| Formula | Case | Theory | Remark | Result |
|---|---|---|---|---|
| amorphous oxide with a metal composition of In:Ga:Zn = 1:1:4 | O atom (neighbours Zn at 1.87 Å (which has 4 O), Zn at 2.07 Å (4 O), In at 2.10 Å (5 O), Zn at 2.44 Å (5 O); 3.99 Å from the defect) at an O vacancy (charge 0; the missing O was bonded to 1 Ga and 2 Zn; nearest metals Ga at 1.5 Å, Zn at 1.7 Å, Zn at 1.7 Å, Zn at 3.4 Å and Zn at 3.4 Å) | LAK ΔSCF on r2SCAN geometries | not checked against measurements; a learned potential made the glass | core-level O 1s binding-energy shift (relative to its element's mean in the defect-free film) -0.62 eV |
| InGaZnO4 quenched into the amorphous state at 3 K ps⁻¹ | O atom (bonded to 2 In and 1 Zn; 3.17 Å from the defect) at interstitial H (charge +1; as a hydroxyl; nearest metals Zn at 2.5 Å, In at 2.6 Å, Ga at 2.9 Å, Zn at 2.9 Å and Zn at 3.1 Å) | DFT (r2SCAN) | such values missed their lab check; a learned potential made the glass; includes a lasting rearrangement of the glass | quadrupole coupling C_Q of ¹⁷O 4.71 MHz; field-gradient asymmetry η 0.26 |
| F-43m InP containing 6.1×10²⁰ cm⁻³ of Be_In defects (3.12% of In sites) | periodic impurity array (q = 0), undoped r2SCAN+rVV10 latt. params., w/o SOC | TASK on r2SCAN geometries | the same calculation in HSE06 missed its lab check | rise of the absorption edge (undoped host with as many holes in rigid bands) 0.329 eV; optical effective mass (undoped host with as many holes in rigid bands) 0.497 m_e; unscreened plasma energy (undoped host with as many holes in rigid bands) 1.30 eV |
| monoclinic ZrO2 | vacancy–Mg defect pair (Va_O–Mg_Zr), lowest-energy configuration for each charge state | hybrid DFT (HSE06) | not checked against measurements | change in formation energy at a hydrostatic volume change of -1.5% (charge 0) -32 meV; change in formation energy at a hydrostatic volume change of +1.5% (charge 0) 37 meV; change in formation energy at -2% biaxial strain in the (001) plane (charge 0) -131 meV; change in formation energy at +2% biaxial strain in the (001) plane (charge 0) 47 meV; change in formation energy at -1% strain under uniaxial stress along [100] (charge 0) 14 meV; change in formation energy at +1% strain under uniaxial stress along [100] (charge 0) -13 meV |